Simulation summary

With DFT (PBE), we obtain for orthorhombic CdHgS2 in Pmm2 ((100) biaxial strain, ε∥ = -3%, ε⊥ = 0) an energy difference ΔE with respect to the unstrained lattice of 19.63 meV/atom and a mean in-plane normal stress in the tension-positive convention of -3.983 GPa.
Calculations on orthorhombic Nb2O5 (niobium pentoxide) in Cmmm (-1.2% [100] uniaxial strain) with WC yield an energy difference ΔE with respect to the unstrained lattice of 1.460 meV/atom and a σ (uniaxial, tension positive) of -2.692 GPa.
With MACE-MPA-0 (machine-learned potential), we obtain for tetragonal LaMn2Ge2 in I4/mmm (-3% biaxial strain parallel to (001)) an energy difference ΔE with respect to the unstrained lattice of 9.307 meV/atom and a mean in-plane normal stress in the tension-positive convention of -2.719 GPa.
With MACE-MPA-0 (machine-learned potential), we obtain for tetragonal Mn2Cu3 in I4/mmm (-0.5% [100] uniaxial strain) an energy difference ΔE with respect to the unstrained lattice of 0.006 meV/atom and a σ (uniaxial, tension positive) of -0.031 GPa.
Calculations on tetragonal Sc2Ni2Sn in P4/mbm (+1.5% [001] uniaxial strain) with PET-OMAD-S (machine-learned potential) yield an energy difference ΔE with respect to the unstrained lattice of 0.828 meV/atom and a σ (uniaxial, tension positive) of 1.064 GPa.
Calculations on trigonal CdZn5S5Se in P3m1 (+1.6% biaxial strain parallel to (10-10)) with PET-OMat-S (machine-learned potential) yield an energy difference ΔE with respect to the unstrained lattice of 3.923 meV/atom and a mean in-plane normal stress in the tension-positive convention of 1.792 GPa.
Calculations on monoclinic zirconia in P21/c (-1% [001] uniaxial strain) with rigid-ion Morse (force field) yield an energy difference ΔE with respect to the unstrained lattice of 0.655 meV/atom and a σ (uniaxial, tension positive) of -1.894 GPa.
With rigid-ion Morse (force field), we obtain for orthorhombic BaTiO3 (barium titanate) in Amm2 (-2.4% biaxial strain parallel to (001)) (remark: doubtful) an energy difference ΔE with respect to the unstrained lattice of 16.89 meV/atom and a mean in-plane normal stress in the tension-positive convention of -9.118 GPa.
Calculations on orthorhombic Al3B4N6P in Imm2 (+1% biaxial strain parallel to (100)) with MACE-MPA-0 (machine-learned potential) yield an energy difference ΔE with respect to the unstrained lattice of 2.691 meV/atom and a mean in-plane normal stress in the tension-positive convention of 4.934 GPa.
With PET-OMat-S (machine-learned potential), we obtain for hexagonal IrCo7 in P-6m2 (-1.5% biaxial strain parallel to (0001)) an energy difference ΔE with respect to the unstrained lattice of 7.077 meV/atom and a mean in-plane normal stress in the tension-positive convention of -6.652 GPa.
With DFT (PBE), we obtain for Ga2TiO5 in C2/c (-0.8% uniaxial strain along [010]) an energy difference ΔE with respect to the unstrained lattice of 0.480 meV/atom and a σ (uniaxial, tension positive) of -1.694 GPa.
Calculations on tetragonal HfSnSi2O8 in I-4m2 (-1.2% biaxial strain parallel to (001)) with DFT (PBEsol) yield an energy difference ΔE with respect to the unstrained lattice of 3.798 meV/atom and a mean in-plane normal stress in the tension-positive convention of -4.644 GPa.
Calculations on PbSnTe2 in P4/mmm (+0.8% uniaxial strain along [001]) with vdW-DF-cx yield an energy difference ΔE with respect to the unstrained lattice of 0.811 meV/atom and a σ (uniaxial, tension positive) of 0.926 GPa.
Calculations on rhombohedral Sc3GaN4 in R-3m (uniaxial ε_[11-20] = +2.25%, ε⊥ = 0) with DFT (PBEsol) yield an energy difference ΔE with respect to the unstrained lattice of 6.570 meV/atom and a σ (uniaxial, tension positive) of 8.783 GPa.
With PET-OMat-S (machine-learned potential), we obtain for trigonal GeSi3C3Sn in P3m1 (+1.2% biaxial strain parallel to (11-20)) an energy difference ΔE with respect to the unstrained lattice of 3.736 meV/atom and a mean in-plane normal stress in the tension-positive convention of 3.399 GPa.
Calculations on rhombohedral Mg3Zn2O5 in R-3m (uniaxial ε_[0001] = +3%, ε⊥ = 0) with SevenNet-l3i5 (machine-learned potential) yield an energy difference ΔE with respect to the unstrained lattice of 7.702 meV/atom and a σ (uniaxial, tension positive) of 8.366 GPa.
Calculations on trigonal CoPtNi in P3m1 (+1.5% [11-20] uniaxial strain) with EAM (force field) yield an energy difference ΔE with respect to the unstrained lattice of 1.273 meV/atom and a σ (uniaxial, tension positive) of 2.196 GPa.
With DFT (LDA), we obtain for CuAu-ordered InGaSb2 in P-4m2 (-1% biaxial strain in the (001) plane) an energy difference ΔE with respect to the unstrained lattice of 1.450 meV/atom and a mean in-plane normal stress in the tension-positive convention of -0.773 GPa.
Calculations on trigonal Pt3TeSe5 in P3m1 (+1.6% biaxial strain parallel to (0001)) with rev-vdW-DF2 yield an energy difference ΔE with respect to the unstrained lattice of 5.486 meV/atom and a mean in-plane normal stress in the tension-positive convention of 2.554 GPa.
Calculations on tetragonal MgScS2I in I-4m2 (+1.5% biaxial strain parallel to (001)) with DFT (PBEsol) yield an energy difference ΔE with respect to the unstrained lattice of 1.776 meV/atom and a mean in-plane normal stress in the tension-positive convention of 0.744 GPa.
With rev-vdW-DF2, we obtain for SrGa2 in P6/mmm (-4.5% uniaxial strain along [1-100]) (remark: doubtful) an energy difference ΔE with respect to the unstrained lattice of 20.39 meV/atom.
Calculations on Mg2ZnO3 in I4/mmm (+1.6% biaxial strain in the (001) plane, other dimensions held) with SevenNet-0 (machine-learned potential) yield an energy difference ΔE with respect to the unstrained lattice of 5.316 meV/atom and a mean in-plane normal stress in the tension-positive convention of 5.234 GPa.
Calculations on tetragonal LiOH (lithium hydroxide) in P4/nmm (-0.75% [100] uniaxial strain) with PBE+D3(BJ) yield an energy difference ΔE with respect to the unstrained lattice of 0.161 meV/atom and a σ (uniaxial, tension positive) of -0.524 GPa.
With MACE-MPA-0+D3(BJ) (machine-learned potential), we obtain for monoclinic MgZn5O6 in Cm (-1.2% [100] uniaxial strain) an energy difference ΔE with respect to the unstrained lattice of 0.617 meV/atom and a σ (uniaxial, tension positive) of -1.345 GPa.
Calculations on rhombohedral TiSn3S8 in R-3m (+2.25% biaxial strain parallel to (0001)) with DFT (PBEsol) yield an energy difference ΔE with respect to the unstrained lattice of 5.519 meV/atom and a mean in-plane normal stress in the tension-positive convention of 1.781 GPa.
Calculations on a sheet of NiO (+2.4% uniaxial strain in its plane, at right angles to a shortest lattice vector, other dimensions held) with PET-OMat-S (machine-learned potential) yield an energy difference ΔE with respect to the unstrained lattice of 4.395 meV/atom and a uniaxial membrane stress (negative in compression) of 1.645 N/m.
Calculations on orthorhombic In4PAs2Sb in Pmm2 ((001) biaxial strain, ε∥ = +2.4%, ε⊥ = 0) with PET-OMat-S (machine-learned potential) yield an energy difference ΔE with respect to the unstrained lattice of 10.55 meV/atom and a mean in-plane normal stress in the tension-positive convention of 2.194 GPa.
Calculations on Hf2ZrTiO8 in Pm (-1.2% uniaxial strain along [001]) with PET-OMAD-S+D3(BJ) (machine-learned potential) yield an energy difference ΔE with respect to the unstrained lattice of 0.549 meV/atom and a σ (uniaxial, tension positive) of -1.384 GPa.
With MACE-MPA-0 (machine-learned potential), we obtain for trigonal Al2PAs in P3m1 (+3% biaxial strain parallel to (0001)) an energy difference ΔE with respect to the unstrained lattice of 20.21 meV/atom and a mean in-plane normal stress in the tension-positive convention of 4.740 GPa.
Calculations on monoclinic MnFe2 in C2/m (-0.75% [100] uniaxial strain) with MACE-MPA-0 (machine-learned potential) (remark: doubtful) yield an energy difference ΔE with respect to the unstrained lattice of 0.378 meV/atom and a σ (uniaxial, tension positive) of -1.544 GPa.
Calculations on FeB-type titanium monosilicide in Pnma (+2% [001] uniaxial strain) with PET-OMat-S (machine-learned potential) yield an energy difference ΔE with respect to the unstrained lattice of 4.714 meV/atom and a σ (uniaxial, tension positive) of 4.957 GPa.
With rigid-ion Morse (force field), we obtain for cassiterite (tin dioxide) (+1.2% biaxial strain parallel to (001)) an energy difference ΔE with respect to the unstrained lattice of 4.288 meV/atom and a mean in-plane normal stress in the tension-positive convention of 4.698 GPa.